First-principles data

Calculations on the band of the symmetric C-H stretch of CH3 bonded to N (one mode per cell) at the reacting site after the step O-HfCl3* + MeNH2 → O-HfCl2(NHMe)* + HCl (earlier: HfCl4 binds at O-H and loses Cl as HCl) on Q³ α-cristobalite SiO2(101) surface (4.9 SiOH nm⁻²) (simulation cell of 1.6 nm²) with PBEsol (remark: not checked against measurements; another conformer than in r2SCAN+rVV10; the product may have lower forms; rough, from few k-points) yield an infrared intensity (per cell, summed over both in-plane directions) of 72 km/mol.
With rev-vdW-DF2, we obtain for the band of the symmetric C-H stretch of CH3 bonded to C (2 modes per cell) at the reacting site after the step ZnEt* → Zn* + Et* (earlier: ZnEt2 dissociates at its bond to Et) on clean Ru(0001) surface (simulation cell of 1.0 nm²) (remark: not checked against measurements; the product may have lower forms) an infrared intensity (per cell, field normal to the surface) of 40 km/mol.
With PBEsol, we obtain for the band of the antisymmetric Ge-H stretch of GeH2 bonded to two Ge (one mode per cell) at the reacting site after the step Ge2H6(g) → Ge2H5* + H* (at the two atoms of one dimer (bare Si and bare Ge)) on otherwise H-terminated Si(001)-2×1 (simulation cell of 2.4 nm²) (remark: not checked against measurements; the product may have lower forms; rough, from few k-points) an infrared intensity (per cell, summed over both in-plane directions) of 54 km/mol.
Calculations on the band of the antisymmetric Hf-O stretch of OH bonded to two Hf (mixed with the symmetric Hf-O stretch of OH bonded to two Hf; 2 modes per cell) at the reacting site before the step O-H* + HfCl4 → O-HfCl3* + HCl on hydroxylated (001)-oriented monoclinic HfO2 surface with 7.6 × 10¹⁴ bridging OH/cm² (simulation cell of 1.1 nm²) with PBEsol (remark: not checked against measurements; less sure, as it couples to atoms that were held) yield an infrared intensity (per cell, field normal to the surface) of 10 km/mol.
Calculations on the band of the symmetric N-C stretch of CH3 bonded to N (3 modes per cell) at the reacting site after the step Ge-H* + Hf(NMe2)4 → Ge-Hf(NMe2)3* + HNMe2 on H–Ge(100)(2×1) with one Ge–H bond per dimer atom (simulation cell of 1.3 nm²) with r2SCAN+rVV10 (remark: not checked against measurements; the product may have lower forms) yield an infrared intensity (per cell, field normal to the surface) of 17 km/mol.
Calculations on the band of the antisymmetric C-H stretch of CH3 bonded to Ir (2 modes per cell) at the reacting site after the step Pt(MeCp)Me3 → Pt(MeCp)Me2* + Me* on clean Ir(111) surface (simulation cell of 1.0 nm²) with rev-vdW-DF2 (remark: not checked against measurements; other bonds also changed, which the equation doesn't show; the product may have lower forms) yield an infrared intensity (per cell, field normal to the surface) of 0.0 km/mol.
Calculations on the band of the antisymmetric C-H stretch of CH3 bonded to C (12 modes per cell) at the reacting site after the step N-H* + Mo(NtBu)2(NMe2)2 → N-Mo(NtBu)2(NMe2)* + HNMe2 on NH2/NH-terminated β-Si3N4(0001) (6.0 NH2 nm⁻², 6.0 NH nm⁻²) (simulation cell of 1.5 nm²) with PBEsol (remark: not checked against measurements; the product may have lower forms; rough, from few k-points) yield an infrared intensity (per cell, summed over both in-plane directions) of 180 km/mol.
With PBEsol, we obtain for the band of the Al-O stretch of OH bonded to Al (mixed with the motion of the slab's own bonds; 2 modes per cell) at the reacting site after the step O-H* + SiMe3(NMe2) → O-SiMe3* + HNMe2 on AlN(10-10), with one OH on each top Al and one H on each top N (0.9 nm² cell) (remark: not checked against measurements; the product may have lower forms; rough, from few k-points) an infrared intensity (per cell, summed over both in-plane directions) of 77 km/mol.
Calculations on the band of the antisymmetric Mo-F stretch of F bonded to Mo (mixed with the Mo-O stretch of OH bonded to Mo; the higher in wavenumber of 2 such; one mode per cell) at the reacting site after the step O-MoF5* + H2O → O-MoF4(OH)* + HF (earlier: MoF6 binds at O-H and loses F as HF) on hydroxylated (0001) surface of α-Al2O3 at a bridging OH coverage of 15.3 nm⁻² (simulation cell of 1.4 nm²) with rev-vdW-DF2 (remark: not checked against measurements; the product may have lower forms; less sure, as it couples to atoms that were held) yield an infrared intensity (per cell, field normal to the surface) of 4.3 km/mol.
Calculations on the band of the wag of SiH2 bonded to two Si (mixed with the twist of SiH2 bonded to two Si; one mode per cell) at the reacting site after the step Si2H6(g) → Si2H5* + H* (at the two atoms of one dimer (bare Si and bare Si)) on Si0.25Ge0.75(001)-2×1 (clean) (simulation cell of 2.5 nm²) with r2SCAN+rVV10 (remark: not checked against measurements; the product may have lower forms) yield an infrared intensity (per cell, field normal to the surface) of 3.5 km/mol.
With r2SCAN+rVV10, we obtain for the band of the rock of CH3 bonded to three Mo (the higher in wavenumber of 2 such; one mode per cell) at the reacting site after the step Pt(MeCp)Me3 → Pt(MeCp)Me2* + Me* on clean Mo(110) surface (simulation cell of 1.1 nm²) (remark: not checked against measurements; other bonds also changed, which the equation doesn't show; the product may have lower forms) an infrared intensity (per cell, field normal to the surface) of 0.1 km/mol.
Calculations on the band of the symmetric Si-Cl stretch of Cl bonded to Si (mixed with the Si-Si stretch of Si bonded to three Cl and Si; the highest in wavenumber of 3 such; one mode per cell) at the reacting site after the step O-H* + Si2Cl6 → O-Si(SiCl3)Cl2* + HCl (SiCl3 = trichlorosilyl) on amorphous InGaZnO4 with 6.9 OH per nm² (1.2 nm² cell) with PBEsol (remark: not checked against measurements; one small patch, and a learned potential made the glass; the product may have lower forms; rough, from few k-points) yield an infrared intensity (per cell, summed over both in-plane directions) of 51 km/mol.
With rev-vdW-DF2, we obtain for the band of the symmetric N-H stretch of weakly hydrogen-bonded NH2 bonded to Ga and Hf (one mode per cell) at the reacting site after the step N-H* + HfCl4 → N-HfCl3* + HCl on GaN(10-10) passivated with one NH2 group on every outermost Ga and one H atom on every outermost N (simulation cell of 1.0 nm²) (remark: not checked against measurements; the product may have lower forms) an infrared intensity (per cell, field normal to the surface) of 1.3 km/mol.
Calculations on the band of the Si-O stretch of OH bonded to Si (3 modes per cell) at the reacting site before the step O-H* + SiMe3(NMe2) → O-SiMe3* + HNMe2 on 4H-SiC(0001), with one OH on each top Si atom (1.0 nm² cell) with PBEsol (remark: not checked against measurements; an idealized termination) yield an infrared intensity (per cell, field normal to the surface) of 84 km/mol.
Calculations on the band of the symmetric B-H stretch of BH2 bonded to Si (one mode per cell) at the reacting site after the step BH3(g) → BH2* + H* (at the two atoms of one dimer (bare Si and bare Si)) on Si0.5Ge0.5(001)-2×1 (clean) (simulation cell of 2.5 nm²) with r2SCAN+rVV10 (remark: not checked against measurements; the product may have lower forms) yield an infrared intensity (per cell, field normal to the surface) of 27 km/mol.